First-principles data

crystal	space group	system	theory	result
Al₄Co₃	R3m, rhombohedral	-	PBEsol+DMFT	max. long-lived d moment (PM state) 0.697 Bohr magnetons; maximum short-time (τ = 0) d-shell moment 1.546 Bohr magnetons; QP mass enhancement 1.947
Ti3MoRuCo	P4mm	neutral Co-on-Ru antisite, 24-atom cell	PBEsol+DMFT	max. long-lived d moment (PM state) 0.280 Bohr magnetons; maximum short-time (τ = 0) d-shell moment 1.755 Bohr magnetons
CrRh₂Sn	P4/mmm, tetragonal	-	PBEsol+DMFT	max. long-lived d moment (PM state) 3.849 Bohr magnetons; maximum short-time (τ = 0) d-shell moment 4.020 Bohr magnetons
Mn4CoCu3Zn8	Fmmm	-	PBEsol+DMFT	max. long-lived d moment (PM state) 3.034 Bohr magnetons; maximum short-time (τ = 0) d-shell moment 3.255 Bohr magnetons
CaCuO₂	P4/mmm, tetragonal	-	PBEsol+DMFT	max. long-lived d moment (PM state) 0.221 Bohr magnetons; maximum short-time (τ = 0) d-shell moment 0.789 Bohr magnetons
B2 CoSi	-	substitutional Nb impurity at the Co site (Nb_Co), 6.25% Nb substitution	PBEsol+DMFT	max. long-lived d moment (PM state) 0.367 Bohr magnetons; maximum short-time (τ = 0) d-shell moment 1.669 Bohr magnetons
Co₃Rh₃W₂	P-6m2, hexagonal	-	PBEsol+DMFT	max. long-lived d moment (PM state) 0.356 Bohr magnetons; maximum short-time (τ = 0) d-shell moment 1.520 Bohr magnetons
Co₅FeGa₂	I4/mmm, tetragonal	neutral antisite Fe on the Ga sublattice (Fe_Ga), supercell size: 32 atoms	PBEsol+DMFT	max. long-lived d moment (PM state) 2.522 Bohr magnetons; maximum short-time (τ = 0) d-shell moment 2.755 Bohr magnetons
LaTiO3	C2/m	(001) surface, 11.7 Å film	PBEsol+DMFT	max. long-lived d moment (PM state) 0.128 Bohr magnetons; maximum short-time (τ = 0) d-shell moment 1.250 Bohr magnetons
ZrVMn4	F-43m	neutral V-on-Zr antisite, 24-atom cell	PBEsol+DMFT	max. long-lived d moment (PM state) 1.334 Bohr magnetons; maximum short-time (τ = 0) d-shell moment 2.465 Bohr magnetons
tetragonal PtS	-	substitutional Nb impurity at the Pt site (Nb_Pt), 1 out of 16	PBEsol+DMFT	max. long-lived d moment (PM state) 1.236 Bohr magnetons; maximum short-time (τ = 0) d-shell moment 1.944 Bohr magnetons
CoSiTi	P-62m, hexagonal	-	PBEsol+DMFT	max. long-lived d moment (PM state) 0.163 Bohr magnetons; maximum short-time (τ = 0) d-shell moment 1.607 Bohr magnetons; QP mass enhancement 1.287
(110) FeMn₄Ni₄Pt surface	P4/m, tetragonal	film 4.7 angstroms in thickness	PBEsol+DMFT	max. long-lived d moment (PM state) 3.975 Bohr magnetons; maximum short-time (τ = 0) d-shell moment 4.048 Bohr magnetons
FePt₂Ti	P4/mmm, tetragonal	-	PBEsol+DMFT	max. long-lived d moment (PM state) 1.821 Bohr magnetons; maximum short-time (τ = 0) d-shell moment 2.367 Bohr magnetons
(001) NbNiO₄ surface	C2/m, monoclinic	film 12.2 angstroms in thickness	PBEsol+DMFT	max. long-lived d moment (PM state) 1.334 Bohr magnetons; maximum short-time (τ = 0) d-shell moment 1.592 Bohr magnetons
As₂C₂Hf₃V	P3m1, trigonal	-	PBEsol+DMFT	max. long-lived d moment (PM state) 0.253 Bohr magnetons; maximum short-time (τ = 0) d-shell moment 1.842 Bohr magnetons
GaMnNi₆	P4/mmm, tetragonal	-	PBEsol+DMFT	max. long-lived d moment (PM state) 3.397 Bohr magnetons; maximum short-time (τ = 0) d-shell moment 3.597 Bohr magnetons
(010) Ca₂O₄V surface	Pbam, orthorhombic	film 4.6 angstroms in thickness	PBEsol+DMFT	max. long-lived d moment (PM state) 1.028 Bohr magnetons; maximum short-time (τ = 0) d-shell moment 1.562 Bohr magnetons
Fe5Al2Si	Fmmm	-	PBEsol+DMFT	max. long-lived d moment (PM state) 2.053 Bohr magnetons; maximum short-time (τ = 0) d-shell moment 2.418 Bohr magnetons
Si₆TaTi₂	C222, orthorhombic	substitutional Hf impurity at the Ta site (Hf_Ta), 1 out of 4	PBEsol+DMFT	max. long-lived d moment (PM state) 0.087 Bohr magnetons; maximum short-time (τ = 0) d-shell moment 1.631 Bohr magnetons
AsMnPdPt₄	P4/mmm, tetragonal	substitutional Cr impurity at the Mn site (Cr_Mn), 1 out of 4	PBEsol+DMFT	max. long-lived d moment (PM state) 4.113 Bohr magnetons; maximum short-time (τ = 0) d-shell moment 4.196 Bohr magnetons
Mn₄NbZr	F-43m, cubic	neutral antisite Nb on the Mn sublattice (Nb_Mn), supercell size: 24 atoms	PBEsol+DMFT	max. long-lived d moment (PM state) 1.091 Bohr magnetons; maximum short-time (τ = 0) d-shell moment 2.320 Bohr magnetons
C₄HfMoZr₂	P2/m, monoclinic	-	PBEsol+DMFT	max. long-lived d moment (PM state) 0.144 Bohr magnetons; maximum short-time (τ = 0) d-shell moment 1.741 Bohr magnetons; QP mass enhancement 1.055
Cr₅MgSe₈	F-43m, cubic	-	PBEsol+DMFT	max. long-lived d moment (PM state) 4.177 Bohr magnetons; maximum short-time (τ = 0) d-shell moment 4.284 Bohr magnetons
(110) quaternary Heusler CoCrFeGe surface	F-43m, cubic	film 8.0 angstroms in thickness	PBEsol+DMFT	max. long-lived d moment (PM state) 3.356 Bohr magnetons; maximum short-time (τ = 0) d-shell moment 3.638 Bohr magnetons
α-O₈V₂Zn₃	-	-	PBEsol+DMFT	max. long-lived d moment (PM state) 0.000 Bohr magnetons; maximum short-time (τ = 0) d-shell moment 1.477 Bohr magnetons
Heusler DyInPd₂	-	-	PBEsol+DMFT	max. long-lived d moment (PM state) 0.000 Bohr magnetons; maximum short-time (τ = 0) d-shell moment 0.730 Bohr magnetons; QP mass enhancement 1.010
MgRu₂Sn₂	P4/mbm, tetragonal	-	PBEsol+DMFT	max. long-lived d moment (PM state) 0.062 Bohr magnetons; maximum short-time (τ = 0) d-shell moment 1.400 Bohr magnetons; QP mass enhancement 1.149
L12 Fe₃Ga	Pm-3m, cubic	-	PBEsol+DMFT	max. long-lived d moment (PM state) 1.764 Bohr magnetons; maximum short-time (τ = 0) d-shell moment 2.320 Bohr magnetons
(110) AlCrFeHf surface	F-43m, cubic	film 6.5 angstroms in thickness	PBEsol+DMFT	max. long-lived d moment (PM state) 3.530 Bohr magnetons; maximum short-time (τ = 0) d-shell moment 3.761 Bohr magnetons
Heusler MnCo2Si	Fm-3m	-	PBEsol+DMFT	max. long-lived d moment (PM state) 3.298 Bohr magnetons; maximum short-time (τ = 0) d-shell moment 3.498 Bohr magnetons
Co₃Si	I4/mcm, tetragonal	substitutional Zn impurity at the Si site (Zn_Si), 1 out of 8	PBEsol+DMFT	max. long-lived d moment (PM state) 0.491 Bohr magnetons; maximum short-time (τ = 0) d-shell moment 1.485 Bohr magnetons